## Ni3Be2Si2 (R-3m)
phonons alone in r2SCAN, at 300 K results
r2SCAN electron mean free path at room temperature: 17.4 nm

## strontium metaborate (SrB2O4) (#15), temperature: 300
Boltzmann equation in PET-MAD, on a structure that the potential relaxed and DFT didn't results
wave-like tunneling fraction of κL at room temperature from the Boltzmann transport equation with a machine learning potential: 7 %
4-phonon scattering normalised by total scattering for heat-transporting modes at room temperature (phonon Boltzmann equation, MLFF): 25 %
thermal-conductivity-weighted median phonon mean free path at room temperature from the BTE with a machine-learning interatomic potential: 5.8 nm

## fluoroperovskite caesium calcium fluoride
r2SCAN results
crystal density: 4.14 g/cm^3
signed distance to the hull of all other phases (positive above): -11 meV per atom
cohesive energy per atom: 4.82 eV per atom

## BaBiPoTe2 (P4/nmm)
r2SCAN, for the best-conducting or the mean polarisation results
remark: above a zero of ε1 at 3.80 eV that is too damped to count
ħω_p of the lowest plasmon (most conductive polarisation or polarisation average): 12.84 eV

## LiTc3Pd2 (P-6m2)
linear response in PBEsol results
electron-phonon coupling constant: 0.86

## HgTl3Bi (#160)
r2SCAN+rVV10 results
volume: 29 Å3/atom

## CaIrN (#123)
r2SCAN+rVV10, for the best-conducting or the mean polarisation results
ħω_p of the lowest plasmon (most conductive polarisation or polarisation average): 4.94 eV

## strontium magnesium niobate (Sr3MgNb2O9) (#164)
r2SCAN results
crystal density: 5.32 g/cm^3
cohesive energy per atom: 6.24 eV per atom
measured: density = 5.378 g/cm³ (hexagonal perovskite, ceramic, X-ray density)

## diantimony tritelluride (Sb2Te3) (#12)
rev-vdW-DF2 results
heat of formation: -0.1 eV per atom
measured: Sb2Te3 (rhombohedral, R-3m): formation enthalpy = -56.5 kJ/mol (298 K)

## ilmenite TiSnO3
r2SCAN results
calculated Kane energy parameter of the lowest vertical band-to-band transition: 0.84 eV

## BaAcTe2F3 (P4mm)
r2SCAN+rVV10 results
smallest principal plasma frequency ħω_p: 0.07 eV
solar absorption efficiency of a flat surface: 37 %
LSPR quality factor −ε′/ε″ (λ = 633 nm): 5.74
optical reflectivity at a wavelength of 633 nm: 68 %

## RbNaTa2O6 (R3m)
DD-r2SCANH with spin-orbit coupling results
calculated Eg: 4.4 eV

## RbBr3 (Pnnm)
r2SCAN with independent particles and HSE06's gap results
high-frequency dielectric constant ε∞ in the independent-particle approximation: 3.82
reciprocal dispersive power: 9.1
spread in the absorption edge across light polarizations: 0.49 eV
linear absorption coefficient at a wavelength of 589 nm: 0.00 per μm

## Sr2NH (R-3m)
r2SCAN+rVV10 results
volume: 19 Å3/atom

## ammonium chloride phase III
r2SCAN+rVV10 results
volume: 9 Å3/atom

## NaSbF6 (P312)
PBEsol results
k²_max (thickness-shear mode): 3.3 %
largest transverse piezoelectric stress coefficient e31,f of a film clamped in plane: 0.16 C/m2
maximum piezoelectric energy-harvesting FOM (e31,f)²/(ε_0ε_r): 0.8 GPa